Simulation summary

* Sn2Ca3Sb2Te2 in P-3m1: r2SCAN+rVV10 ρ 5.08 g/cm^3, energy of cohesion 3.78 eV/atom
* inverse Heusler Mn2CoSi in F-43m: r²SCAN ρ 7.30 g/cm^3, energy relative to competing phases 71 meV atom⁻¹, energy of cohesion 4.28 eV/atom, DOS at the Fermi level 0.46 per eV per atom
* InLiC2 in R-3m: r²SCAN ρ 3.67 g/cm^3, energy relative to competing phases 76 meV atom⁻¹, energy of cohesion 4.91 eV/atom, DOS at the Fermi level 0.12 per eV per atom
* Zn8Cd7GdAsTe7Se8 in Cm: r2SCAN+rVV10 ρ 5.66 g/cm^3, energy relative to competing phases 68 meV atom⁻¹, energy of cohesion 2.85 eV/atom
* Cs2Ba4Sc20Hf2Ge6N17 in I4/mmm: r²SCAN ρ 5.03 g/cm^3, energy of cohesion 5.67 eV/atom, DOS at the Fermi level 0.134 per eV per atom
* tetragonal bismuth(III) oxybromide: r2SCAN+rVV10 ρ 8.08 g/cm^3, energy relative to competing phases -90 meV atom⁻¹, energy of cohesion 3.59 eV/atom; vs observed: density = 8.08 g/cm³ (tetragonal, 298 K)
* Ni2As2O7 in P-3: r2SCAN+rVV10 ρ 5.48 g/cm^3, energy relative to competing phases 158 meV atom⁻¹, energy of cohesion 4.48 eV/atom
* Er2Ho3Se6 in C2/m: r2SCAN+rVV10 ρ 8.05 g/cm^3, energy relative to competing phases 0 meV atom⁻¹, DOS at the Fermi level 0.35 per eV per atom
* monoclinic nickel diphosphide in C2/c: r2SCAN+rVV10 ρ 4.60 g/cm^3, energy relative to competing phases 32 meV atom⁻¹, energy of cohesion 4.42 eV/atom; vs observed: density = 4.576 g/cm³ (x-ray)
* Au3Cu6Ge in P21/m: r²SCAN ρ 12.58 g/cm^3, energy relative to competing phases 43 meV atom⁻¹, energy of cohesion 3.75 eV/atom, DOS at the Fermi level 0.28 per eV per atom
* W11SnLu7SbO48 in P1: r²SCAN ρ 5.27 g/cm^3, energy relative to competing phases 34 meV atom⁻¹, energy of cohesion 6.50 eV/atom
* MoTaRbSe4 in Pmm2: r2SCAN+rVV10 ρ 6.36 g/cm^3, energy relative to competing phases -16 meV atom⁻¹, energy of cohesion 4.75 eV/atom
* Pd5Te in P-62m: r²SCAN ρ 11.45 g/cm^3, energy relative to competing phases 15 meV atom⁻¹, energy of cohesion 3.99 eV/atom, DOS at the Fermi level 0.65 per eV per atom
* Hf4C2N in C2/m: r²SCAN ρ 12.86 g/cm^3, energy relative to competing phases 96 meV atom⁻¹, energy of cohesion 7.69 eV/atom, DOS at the Fermi level 0.31 per eV per atom
* ZrLaAs2 in R-3m: r²SCAN ρ 6.48 g/cm^3, energy relative to competing phases 31 meV atom⁻¹, energy of cohesion 5.39 eV/atom, DOS at the Fermi level 0.44 per eV per atom
* Ga2Cd2Te5 in C2: r2SCAN+rVV10 ρ 5.67 g/cm^3, energy relative to competing phases 16 meV atom⁻¹, energy of cohesion 2.80 eV/atom
* Ti6Sc13CsS32 in P2/m: r2SCAN+rVV10 ρ 2.62 g/cm^3, energy relative to competing phases 47 meV atom⁻¹, energy of cohesion 5.45 eV/atom
* Sn3O4F4 in P-4m2: r2SCAN+rVV10 ρ 5.85 g/cm^3, energy relative to competing phases 43 meV atom⁻¹, energy of cohesion 4.54 eV/atom
* zinc-blende GeSi in F-43m: r²SCAN ρ 3.92 g/cm^3, energy relative to competing phases 13 meV atom⁻¹, energy of cohesion 4.26 eV/atom
* M-YTaO4 in C2/c: r²SCAN ρ 7.53 g/cm^3, energy relative to competing phases -60 meV atom⁻¹, energy of cohesion 7.44 eV/atom; vs observed: YTaO4 (phase not stated): density = 7.5 g/cm³ (Nb-activated phosphor)
* Al10Mg3Gd12Si6O48 in P1: r²SCAN ρ 5.79 g/cm^3, energy relative to competing phases 28 meV atom⁻¹, energy of cohesion 6.64 eV/atom
* Y2CoOs3Si4 in P4mm: r²SCAN ρ 9.47 g/cm^3, energy relative to competing phases 127 meV atom⁻¹, energy of cohesion 6.25 eV/atom, DOS at the Fermi level 0.74 per eV per atom
* InCs2Br3F2 in P4/mmm: r2SCAN+rVV10 ρ 4.55 g/cm^3, energy relative to competing phases 43 meV atom⁻¹, energy of cohesion 3.43 eV/atom
* BaTa2O11P2 in R-3m: r²SCAN ρ 5.20 g/cm^3, energy relative to competing phases -1 meV atom⁻¹, energy of cohesion 6.45 eV/atom
* Mo2Re3O2N8H5 in Cm: r2SCAN+rVV10 ρ 8.18 g/cm^3, energy relative to competing phases -16 meV atom⁻¹
* Mo4Cu2O13 in P2/c: r²SCAN ρ 4.33 g/cm^3, energy relative to competing phases 30 meV atom⁻¹, energy of cohesion 5.34 eV/atom
* TaAgS3 in Pnma: r²SCAN ρ 5.55 g/cm^3, energy relative to competing phases 32 meV atom⁻¹, energy of cohesion 4.72 eV/atom; vs observed: TaAgS3 (phase not stated): density = 6.82 g/cm³ (orthorhombic, layered)
* Ti3C2Sb2 in R-3m: r²SCAN ρ 5.96 g/cm^3, energy relative to competing phases -13 meV atom⁻¹, energy of cohesion 5.66 eV/atom, DOS at the Fermi level 0.24 per eV per atom
* Th25LaBa5P32 in P2/m: r²SCAN ρ 7.32 g/cm^3
* LaMnSbO6 in P312: r2SCAN+U ρ 5.74 g/cm^3, energy relative to competing phases -44 meV atom⁻¹
* Ag2Ge5O8 in P21/c: r²SCAN ρ 6.34 g/cm^3, energy of cohesion 4.55 eV/atom, DOS at the Fermi level 0.055 per eV per atom
* Zr2CSb2 in P-3m1: r²SCAN ρ 6.59 g/cm^3, energy relative to competing phases 102 meV atom⁻¹, energy of cohesion 5.50 eV/atom, DOS at the Fermi level 0.29 per eV per atom